Computed values

* reaction H2* + Cl* → HCl* + H* on Si-terminated NiSi2(111) precovered with 9.5 Cl per nm², simulation cell of 1.15 nm² in the surface plane: harmonic transition-state theory on RPBE//rev-vdW-DF2 (remark: the surface itself rearranges; the barrier may be too high, as the path starts above the reactants' lowest state; the layer rearranges into a higher form than its reference, and a lower one may exist; DFT didn't follow the whole path) log10(kf/s⁻¹) at 200 °C, per site at unit coverages -12.4, log10(kf/s⁻¹) at 300 °C, per site at unit coverages -8.5, log10(kf/s⁻¹) at 400 °C, per site at unit coverages -5.8, log10 of the reverse reaction rate per site in s⁻¹ at unit coverages and 300 °C -11.9
* monoclinic gallium oxide, Zn replacing Ga next to S replacing O, charge 0, spin 1/2, on the Ga site with 4 O at a mean 1.84 Å and the O site with 3 Ga at a mean 1.91 Å, about Cs symmetry, nucleus: O with 2 Ga at 1.81 to 1.87 Å and 1 Zn at 1.87 Å, 3.02 Å from the atom with the most spin, mean of 2 alike: DD-PBE0 on HSE06 geometries (remark: this charge is never the stable one) ¹⁷O A_iso -8.94 MHz, ¹⁷O anisotropic HFCC A_aniso (A∥ = A_iso + 2A_aniso) -6.32 MHz, ¹⁷O CQ 5.92 MHz, N↑ − N↓ in the atom's Voronoi cell 0.035 electrons
* H interstitial near the Si(110) interface with SiO2, 0.3 Å from interface 1 into the Si, q = +1: bonded to 1 Si, q = -1: bonded to 1 Si: TASK (remark: one site in one model; its rebonding leaves an atom further out short of a bond; the same calculation in HSE06 missed its lab check) effective correlation energy U_eff at charge state 0 -0.84 eV
* wurtzite gallium nitride, F replacing N next to B replacing Ga, charge +1, spin 1/2, about C1 symmetry, nucleus: Ga with 3 N at 1.95 to 1.96 Å, with the most spin: HSE (remark: this charge is never the stable one; the isotropic part lacks core polarization) ⁶⁹Ga isotropic hyperfine coupling 2275 MHz, axial hyperfine coupling constant b of ⁶⁹Ga (with A∥ = a + 2b) 85.4 MHz
* reaction HCOOH* → HCO* + OH* on Ru(10-15) precovered with 1.8 (Cp) per nm², simulation cell of 1.69 nm² in the surface plane: harmonic transition-state theory on r2SCAN+rVV10//rev-vdW-DF2 (remark: the same calculation in rev-vdW-DF2 missed its lab check on clean surfaces' barriers) 200 °C forward rate constant, log10(k/s⁻¹) 9.0, 300 °C forward rate constant, log10(k/s⁻¹) 9.8, 400 °C forward rate constant, log10(k/s⁻¹) 10.3, log10 of the reverse reaction rate per site in s⁻¹ at unit coverages and 300 °C -2.5
* amorphous In-Ga oxide (In:Ga = 1:5), O atom (bonded to 3 Ga; 3.42 Å from the defect) at interstitial H (charge +1; as a hydroxyl; nearest metals Ga at 2.5 Å, Ga at 2.6 Å, In at 2.8 Å, Ga at 2.8 Å and Ga at 2.8 Å): r²SCAN (remark: not checked against measurements; a learned potential made the glass; includes a lasting rearrangement of the glass; without the cell's charged background, about 0.2 eV higher per unit of positive charge; with the core hole its sign may differ) initial-state chemical shift of the O 1s binding energy from its mean in the defect-free film 0.47 eV, initial-state O 1s core-level binding energy shift relative to the same atom in the defect-free structure 0.11 eV
* baddeleyite-type hafnium oxide, Se replacing O, O site with CN = 3, charge 0, relaxed off-site Se, defect conc. 1E20/cm³, directional avg.: HSE06 (partly with r2SCAN force constants) + T-matrix and Boltzmann transport (remark: the same calculation in r2SCAN missed its lab check; the host's anharmonic force constants fit less well than usual) κph at T = 200 K 15.0 W m⁻¹ K⁻¹, κph at T = 400 K 8.04 W m⁻¹ K⁻¹, κph at T = 600 K 5.70 W m⁻¹ K⁻¹
* OH-terminated a-InGaZnO4, reconstructed, then dosed with HCl at 3.4 nm⁻², recoil ejection of Cl from the surface, momentum imparted along the outward normal to the topmost atom, Cl, held to the surface by 1 Cl-Zn bond, 1.16 nm² surface cell at 0 K: RPBE on r2SCAN geometries (remark: not checked against measurements; a learned potential made the glass) frozen-geometry removal energy E_rem of neutral Cl 4.09 eV
* TaN in P-62m, B trapped at a vacancy of Ta, the lowest of the inequivalent Ta sites, B next to 2 N, including the vacancy's formation, B taken from α-rhombohedral B, removed Ta referred to the pure element: RPBE on rescaled r2SCAN geometries (remark: not checked against measurements) dissolution energy neglecting zero-point vibrations 3.71 eV
* wurtzite zinc oxide in P63mc, As replacing Zn, defect charge of +1: r2SCAN + T-matrix (remark: not checked against measurements; the defect's scattering is probably a little low; a charged defect's resonance can depend on the cell's size) frequency of the lowest phonon-scattering resonance, sharp or broad, determined from scattering phase shifts 2.0 THz
* α-quartz SiO2 in P3221, Tc on Si's site, charge +1, spin 1, about C2 symmetry, nucleus: O with 2 Si at 1.60 to 1.62 Å, 3.98 Å from the atom with the most spin, mean of 2 alike: HSE oxygen-17 hyperfine interaction tensor eigenvalue closest to zero -0.01 MHz, intermediate-magnitude principal value of the ¹⁷O hyperfine tensor 0.07 MHz, largest-magnitude principal value of the ¹⁷O hyperfine tensor -1.23 MHz, A_iso^core(¹⁷O) 0.23 MHz
* the reaction MoHCp2* → MoCp2* + H* on Si-terminated hexagonal MoSi2(10-11): r2SCAN+rVV10//rev-vdW-DF2 (remark: the same calculation in rev-vdW-DF2 missed its lab check; the surface itself rearranges) activation barrier relative to the adsorbed reactant 0.34 eV
* reconstructed hydroxylated tetragonal SrTiO3(001) with SrO termination, μ2-OH bridging two Sr plus lattice OH, after adsorption of 0.8 HF/nm², removal of one surface atom as H2O(g), lateral cell area of 1.21 nm²: r2SCAN+rVV10 (remark: not checked against measurements; a rebuilt layer, which a real surface needn't reach; an upper bound) E_rem, lowest value among the sites found, any ligands sourced from the surface 0.97 eV
* Zn in place of Cu at a Σ5 symmetric tilt grain boundary in FCC Cu (boundary plane (210), tilt axis [001]), Zn boundary coverage Γ = 1/(0.14 nm²), extension normal to the boundary at 0 K with the in-plane lattice clamped, bicrystal with 30 sites, least width 3.6 Å and 12 Å between adjacent boundaries: r²SCAN (remark: not checked against measurements; usually a few % past an instability) maximum normal stress in a first-principles tensile test 18.4 GPa
* Pd adatom on bare AlN(10-10): HSE06+D3(BJ)//r2SCAN+rVV10 (remark: the same calculation in r2SCAN+rVV10 missed its lab check on metal adatoms) E_ads (vs. isolated atom, negative = bound) -2.732 eV
* isolated slab with 6 metal-atom layers built from bulk ferroelectric Pca21 HfO2 in the (111) orientation, polar axis c, 1 × (OH⁻ on +P face, H⁺ on −P face) per 45 Å² cell, 2 Y on Hf sites and 1 O vacancy per cell, dopants in the outermost cation plane on the positive side: r2SCAN on r2SCAN+rVV10 geometries (remark: not checked against measurements; includes a lasting rearrangement of the host) energy of solution of cubic bixbyite Y2O3 with formation of monoclinic HfO2 -0.897 eV per Y
* zinc-blende boron arsenide, Rh replacing B, at the chemical-potential limit giving the lowest formation energy, Δμ(Rh) = -1.96 eV, Δμ(B) = -0.24 eV (elemental references): r2SCAN with HSE06 band edges + a polaron self-interaction correction (remark: not checked against measurements) defect formation energy at the valence band maximum (q = +1) 3.39 eV
* diffusion of Ga along the fcc Rh Σ5 (310)[001] symmetric tilt GB: GGA-PBEsol (remark: the same calculation in r2SCAN missed its lab check) segregation energy relative to the most stable site in bulk Rh (negative = favourable) -0.35 eV
* C_i near the interface of nitrided SiO2 with polar-face 4H-SiC, 5.5 Å into the amorphous SiO2 from interface 1, the Si face, (0001), of 4H-SiC against nitrided SiO2, bonded to 1 O + 1 Si at charge +2, bonded to 1 O + 2 Si at charge -1: HISS (remark: one site in one model; includes a wider rearrangement of the stack; the same calculation in HSE06 missed its lab check) effective correlation energy U_eff at charge state +1 -0.45 eV
* cubic diamond (carbon), Mg on a lattice site next to Al on a lattice site, charge +1, spin 1, about C3v symmetry, nucleus: C with 4 C at 1.53 to 1.55 Å, 2.38 Å from the atom with the most spin, mean of 3 alike: r2SCAN on HSE06 geometries (remark: in a test radical the isotropic part was over 25% off the all-electron value) ¹³C Fermi contact term a 12.4 MHz, axial component b of the carbon-13 hyperfine tensor (A∥ = a + 2b) 2.32 MHz
* non-crystalline Si4O5N2, reaction Si-O + H2 → Si-H + H-O of one molecule with one Si-O bond, single typical site: bond length 1.62 Å, Si under attack with 3 O and 1 N neighbors, departing O with 2 Si neighbors and a bond angle of 124°: transition-state theory on r2SCAN+rVV10 (remark: not checked against measurements; a learned potential made the glass; may be several orders of magnitude too high; the attacked bond doesn't fully break; no tunnelling or back reaction) log10 of the reaction rate constant k in s⁻¹ at 25 °C, starting from the molecular precursor state beside the bond -34.2, log10(r/s⁻¹) for the per-bond rate r at 25 °C and an equilibrium gas pressure of 1 bar -38.0
* SiCl2SiCl3 adsorbed on Si-terminated HfSi(210) (axes b < c < a): rev-vdW-DF2 (remark: this method missed its lab check; some starts fell apart, so it may be short-lived) formation energy relative to HCl(g), SiH4(g) and H2(g) -6.33 eV
* gas-phase reaction of Pt(CH3)2(CO)2 with SiH2Cl2 giving the oxidative-addition product Pt(SiH2Cl)(CH3)2Cl(CO)2: r2SCAN-D4//ωB97X-D3(BJ) (remark: the same calculation in ωB97M-V missed its lab check on transition metals' reaction enthalpies; the path may end in a higher isomer of the product) heat of reaction ΔH at 298 K 52.0 kJ/mol
* hexagonal lanthanum oxide in P-3m1, N replacing O, total magnetic moment 0 μB for q = +1 and 1 μB for q = 0, metastable configuration at q = +1: HISS (remark: one charge is never the lowest (negative U); a lower electronic state was found; the carrier changes its orbital on the way; the host also self-traps holes; from an extrapolated curve; such barriers missed their lab check, and real ones can be far lower) hole capture barrier Eb (classical, CCD, initial charge state q = 0) 0.03 eV
* TiSi2 (titanium disilicide) in Fddd, Ti vacancy next to a H interstitial defect, a < b < c: r²SCAN point-defect relaxation volume from a 192-site supercell calculation -1.8 Å³, shortest defect–Si distance 1.72 Å, distance from the H defect atom to the center of the vacant site 1.66 Å, Bader net charge of the hydrogen atom forming the defect -0.57 e
* InGaZnO4 (R3m) with Sb on 4% of the Zn sites (4.9×10²⁰ cm⁻³), crystal with Ga and Zn in separate layers, periodic array of neutral dopants, at the undoped r2SCAN lattice, site symmetry m, no spin-orbit coupling: TASK on r2SCAN geometries (remark: not checked against measurements) theoretical undoped band-gap energy Eg0 2.669 eV
* TiN(001)/monoclinic HfO2(010)/TiN(001) capacitor with excess oxygen (7.5 atoms/nm²), O atom (bonded to 1 Ti at 1.98 Å and 2 Hf at 2.12 Å; 2.4 Å from the defect's centre; 1.9 Å into the monoclinic HfO2(010) from the electrode's outer plane) at an O vacancy (4.1 Å into the monoclinic HfO2(010) from the electrode's outer plane) in a stack: PBEsol ΔSCF on r2SCAN geometries (remark: atoms' shifts narrowly missed their lab check; one small model of the interface; includes a wider rearrangement of the stack; atoms move off their sites; the defect has rebonded away from its first site; a lower structure may be missing; the oxide's binding energies are probably too high) Fermi-level-referenced O 1s binding energy (calibrated with one measured line) 530.50 eV
* diamond cubic Si in Fd-3m, Au on Si's site next to Se on Si's site, net spin 2 μB at charge +1 and 1 μB at charge 0: HISS + one-dimensional multiphonon theory with HSE06 coupling (remark: the spin is unsure; from an extrapolated curve; other routes probably dominate; such values missed their lab check badly, and real capture can be far faster) direct multiphonon-emission cross section for conduction-band electron capture at 300 K, q = +1 5.9e-23 cm²
* the reaction HCN* → CH* + N* on Si-terminated tetragonal WSi2(112) precovered with 14.5 Si per nm², 1.24 nm² cell: rev-vdW-DF2 (remark: this method missed its lab check on clean surfaces' barriers; the surface itself rearranges; the search may have missed a lower arrangement of the layer) reverse barrier referenced to the products adsorbed separately 2.23 eV, ETS − E(gas-phase reactant) -1.41 eV, transition-state destabilization relative to the clean surface, both energies referenced to the gas (positive = less stable) -0.76 eV
* reactant-side complex (gas-phase protolysis, Sn(CH3O)Cl + CH3OH → Sn(CH3O)2 + HCl), multiplicity: singlet: PW6B95-D3(BJ)//ωB97X-D3(BJ) (remark: not checked against measurements) enthalpy at 298 K with respect to the infinitely separated reactants -53.6 kJ/mol
* perovskite superlattice with SrZrO3 and BaZrO3 layered parallel to the (001) plane, alternating 1 and 1 cation planes, zero stress: HSE06 on r2SCAN+rVV10 geometries (remark: not checked against measurements) relative energy ΔE referenced to 0.5 perovskite SrZrO3 and 0.5 perovskite BaZrO3 51.8 meV per formula unit
* pristine (110) facet of rutile-phase GeO2, etch step Cl2(g) → Cl (on 1 Ge) + Cl (on 1 O) (Cl2 breaking its Cl-Cl bond), periodic slab with a lateral area of 1.07 nm²: transition-state theory on RPBE//r2SCAN+rVV10 (remark: not checked against measurements; sensitive to the slab's thickness) log10 of the rate of passage through the TS in s⁻¹ per free site from the gas-phase reactant at 1 Torr and 25 °C -20.8, log10 of the rate of passage through the TS in s⁻¹ per free site from the gas-phase reactant at 1 Torr and 250 °C -11.2, log10 of the rate of passage through the TS in s⁻¹ per free site from the gas-phase reactant at 1 Torr and 600 °C -6.0